DFT results

TiN [Fm-3m], (100) cleavage through a layer of substitutional Al on Ti sites, 2.79 Al/nm² (1 per 4 in-plane primitive cells), charge-neutral cell, cleavage between planes 2.12 Å apart, Ti and N outermost on both faces, Al on the relaxed post-cleavage surface by r2SCAN meta-GGA => net Bader charge of aluminum 2.43 e, shortest Al-N interatomic distance 1.956 Å, vertical position of Al with respect to the outermost host atom (positive outward) -0.15 Å
F-covered AlN(0001) (3 F per 4 topmost Al), surface Al atom (bonded to 3 N; 2.1 Å below the adsorbate-free surface's top heavy atom) beside reacted GaMe3 (split into C2H6Ga (on Al and F) and CH3 (on Al)), at a coverage of 1.00/nm² by r²SCAN on r²SCAN+rVV10 geometries (remark: the slab has an unscreened polarization field; other products may be lower) => Bader atomic charge q(Al) in the electronic ground state 2.37 e, final-state partial charge on Al from Bader analysis, including the charge of the core hole 2.58 e